hexagonal Mg14MnBi (space group No. 187) was studied in r2SCAN, where its average Bader charge of Mn equals -3.66 e and its average Bader charge of Bi equals -2.55 e.

Within r2SCAN, orthorhombic Ce2ReC2 (space group No. 62) is found to have an average Bader charge of Ce of 1.47 e, an average Bader charge of Re of 0.19 e and an average Bader charge of C of -1.56 e.

Sr2YTe3 (space group C2/m) was studied in r²SCAN+rVV10, where its average Bader charge of Sr equals 1.42 e, its average Bader charge of Y equals 1.75 e and its average Bader charge of Te equals -1.53 e.

Within r2SCAN, orthorhombic Ba2Sr6Ca3 (space group No. 71) is found to have an average Bader charge of Ba of 0.61 e, an average Bader charge of Sr of 0.38 e and an average Bader charge of Ca of -1.16 e.

orthorhombic Mo2RhB2 (space group No. 71) was studied in r2SCAN, where its average Bader charge of Mo equals 0.89 e, its average Bader charge of Rh equals -0.65 e and its average Bader charge of B equals -0.56 e.

Within r2SCAN, cubic YScZn2 (space group No. 225) is found to have an average Bader charge of Y of 1.49 e, an average Bader charge of Sc of 1.43 e and an average Bader charge of Zn of -1.46 e.

tetragonal Sr5Mg4Ga4 (space group No. 87) was studied in r2SCAN, where its average Bader charge of Sr equals 1.17 e, its average Bader charge of Mg equals 1.13 e and its average Bader charge of Ga equals -2.55 e.

triclinic YZr5O12 (space group No. 1) was studied in r2SCAN, where its average Bader charge of Y equals 2.27 e, its average Bader charge of Zr equals 2.69 e and its average Bader charge of O equals -1.31 e.

Within r²SCAN+rVV10, LiAgPdBr6 (space group P-31c) is found to have an average Bader charge of Li of 0.90 e, an average Bader charge of Ag of 0.61 e, an average Bader charge of Pd of 0.70 e and an average Bader charge of Br of -0.37 e.

Within r2SCAN, tetragonal KMnP (space group No. 129) is found to have an average Bader charge of K of 0.74 e, an average Bader charge of Mn of 0.86 e and an average Bader charge of P of -1.59 e.

Nb3NiRu2 (space group Cmmm) was studied in r2SCAN, where its average Bader charge of Nb equals 1.05 e, its average Bader charge of Ni equals -0.90 e and its average Bader charge of Ru equals -1.13 e.

trigonal Pa2AsON (space group No. 156) was studied in r2SCAN, where its average Bader charge of Pa equals 2.23 e, its average Bader charge of As equals -1.49 e, its average Bader charge of O equals -1.33 e and its average Bader charge of N equals -1.65 e.

Within r2SCAN, Nd3MnGaS7 (space group P63) is found to have an average Bader charge of Nd of 1.99 e, an average Bader charge of Mn of 1.21 e, an average Bader charge of Ga of 1.32 e and an average Bader charge of S of -1.22 e.

orthorhombic Ta3V3B4 (space group No. 38) was studied in r2SCAN, where its average Bader charge of Ta equals 1.06 e, its average Bader charge of V equals 0.81 e and its average Bader charge of B equals -1.41 e.

orthorhombic Ti4Mn2Si5 (space group No. 72) was studied in r2SCAN, where its average Bader charge of Ti equals 1.23 e, its average Bader charge of Mn equals 0.19 e and its average Bader charge of Si equals -1.06 e.

tetragonal Mg3In5 (space group No. 139) was studied in r2SCAN, where its average Bader charge of Mg equals 1.41 e and its average Bader charge of In equals -0.85 e.

rhombohedral Sc4NiRh2Ag (space group No. 166) was studied in r2SCAN, where its average Bader charge of Sc equals 1.54 e, its average Bader charge of Ni equals -1.29 e, its average Bader charge of Rh equals -1.89 e and its average Bader charge of Ag equals -1.11 e.

Li2Ba2BiP (space group P-6m2) was studied in r²SCAN+rVV10, where its average Bader charge of Li equals 0.85 e, its average Bader charge of Ba equals 1.27 e, its average Bader charge of Bi equals -2.09 e and its average Bader charge of P equals -2.16 e.

monoclinic ZnIrCl6 (space group No. 5) was studied in r²SCAN+rVV10, where its average Bader charge of Zn equals 1.21 e, its average Bader charge of Ir equals 1.22 e and its average Bader charge of Cl equals -0.40 e.

orthorhombic Sr2YCu2NiO7 (space group No. 46) was studied in r²SCAN+U, where its average Bader charge of Sr equals 1.61 e, its average Bader charge of Y equals 2.24 e, its average Bader charge of Cu equals 1.11 e, its average Bader charge of Ni equals 1.41 e and its average Bader charge of O equals -1.30 e.

Within r2SCAN, rhombohedral Li2SrZn2Ge2 (space group No. 166) is found to have an average Bader charge of Li of 0.86 e, an average Bader charge of Sr of 1.40 e, an average Bader charge of Zn of -0.15 e and an average Bader charge of Ge of -1.40 e.

Rb2Ag2ZrSeS3 (space group P1) was studied in r²SCAN+rVV10, where its average Bader charge of Rb equals 0.83 e, its average Bader charge of Ag equals 0.26 e, its average Bader charge of Zr equals 1.93 e, its average Bader charge of Se equals -0.97 e and its average Bader charge of S equals -1.04 e.

orthorhombic K2PtP2 (space group No. 63) was studied in r²SCAN+rVV10, where its average Bader charge of K equals 0.78 e, its average Bader charge of Pt equals -0.46 e and its average Bader charge of P equals -0.55 e.

Ba5Ag (space group P4/mmm) was studied in r2SCAN, where its average Bader charge of Ba equals 0.29 e and its average Bader charge of Ag equals -1.46 e.

Within r2SCAN, orthorhombic In2Ga3 (space group No. 43) is found to have an average Bader charge of In of 0.23 e and an average Bader charge of Ga of -0.15 e.

Within r2SCAN, HfZrPt (space group Fmmm) is found to have an average Bader charge of Hf of 1.00 e, an average Bader charge of Zr of 0.99 e and an average Bader charge of Pt of -2.00 e.

orthorhombic Hf4ZnC2 (space group No. 63) was studied in r2SCAN, where its average Bader charge of Hf equals 1.55 e, its average Bader charge of Zn equals -1.69 e and its average Bader charge of C equals -2.25 e.

monoclinic Na3AlCr2Se6 (space group No. 12) was studied in r2SCAN, where its average Bader charge of Na equals 0.85 e, its average Bader charge of Al equals 2.23 e, its average Bader charge of Cr equals 1.30 e and its average Bader charge of Se equals -1.23 e.

Within r2SCAN, hexagonal La2Mg3Zn3Ge3 (space group No. 189) is found to have an average Bader charge of La of 1.43 e, an average Bader charge of Mg of 1.53 e, an average Bader charge of Zn of -0.65 e and an average Bader charge of Ge of -1.83 e.

orthorhombic MgHg2Te3 (space group No. 36) was studied in r²SCAN+rVV10, where its average Bader charge of Mg equals 1.60 e, its average Bader charge of Hg equals 0.19 e and its average Bader charge of Te equals -0.66 e.

tetragonal Y2PtGa (space group No. 123) was studied in r2SCAN, where its average Bader charge of Y equals 1.65 e, its average Bader charge of Pt equals -2.03 e and its average Bader charge of Ga equals -1.26 e.

Within r²SCAN+U, triplite LiCu(SO4)F is found to have an average Bader charge of Li of 0.93 e, an average Bader charge of Cu of 1.38 e, an average Bader charge of S of 4.10 e, an average Bader charge of O of -1.40 e and an average Bader charge of F of -0.79 e.